SiHOC(CH3)(CHC(CH3)(O)) adsorbed on Ni/Si-terminated NiSi(010) (axes b < a < c) | rev-vdW-DF2 | oxygen–silicon bond length in the adsorbate 1.93 Å | silicon–hydrogen bond length in the adsorbate 1.50 Å